DFT results

- orthorhombic ZrMnPt2 (Pmmm), +1% (001) biaxial strain: r²SCAN (remark: not the ground state) electronic density of states near the Fermi level (within about 0.4 eV) 0.731 states/eV per atom, largest atomic spin magnetic moment 3.567 Bohr magnetons
- Sc8AlInBi2N4 (Imm2), +3% biaxial strain in the (001) plane, other dimensions held: r²SCAN electronic density of states near the Fermi level (within about 0.4 eV) 0.485 states/eV per atom, energy relative to the unstrained structure 22.31 meV atom⁻¹, ⟨σ∥⟩ (tension positive) 6.471 GPa
- tetragonal WIr2Co (I4/mmm), UUDD spin arrangement: r²SCAN electronic density of states near the Fermi level (within about 0.4 eV) 0.626 states/eV per atom, largest atomic spin magnetic moment 1.791 Bohr magnetons
- monoclinic Ca3La6BC2Pb3 (C2/m): MS1 electronic density of states near the Fermi level (within about 0.4 eV) 0.443 states/eV per atom
- HfZr3Pb2As2 (P-6m2): r2SCAN+rVV10+SOC electronic density of states near the Fermi level (within about 0.4 eV) 0.660 states/eV per atom
- tetragonal Ta8Ru3Zn (P4/mmm): HSE06 electronic density of states near the Fermi level (within about 0.4 eV) 0.566 states/eV per atom
- Mn5Co6Si (Immm): SOGGA11 electronic density of states near the Fermi level (within about 0.4 eV) 0.782 states/eV per atom, electron spin polarization in an energy window around EF 57.73 %, largest atomic spin magnetic moment 2.694 Bohr magnetons
- FeCo2B (Pnma), +2.4% biaxial strain in the (010) plane, other dimensions held: r²SCAN electronic density of states near the Fermi level (within about 0.4 eV) 0.670 states/eV per atom, electron spin polarization in an energy window around EF -56.59 %, largest atomic spin magnetic moment 2.943 Bohr magnetons, energy relative to the unstrained structure 15.95 meV atom⁻¹, ⟨σ∥⟩ (tension positive) 10.78 GPa
- Ta2Pd2GeSi (Pmc21): r2SCAN+D3(BJ)-ATM electronic density of states near the Fermi level (within about 0.4 eV) 0.492 states/eV per atom
- monoclinic HfMoZr4N6 (Pm), uniaxial [001] strain of -1.2%: HLE17 electronic density of states near the Fermi level (within about 0.4 eV) 0.369 states/eV per atom
- W18O49 (P2/m), +1.5% biaxial strain in the (001) plane, other dimensions held: HSE06 (remark: doubtful: the cell isn't fully relaxed) electronic density of states near the Fermi level (within about 0.4 eV) 0.158 states/eV per atom, energy relative to the unstrained structure 10.41 meV atom⁻¹, ⟨σ∥⟩ (tension positive) 8.275 GPa
- Sc6TaO12 (R-3), on the lattice of Gd6TaO12: r²SCAN electronic density of states near the Fermi level (within about 0.4 eV) 0.589 states/eV per atom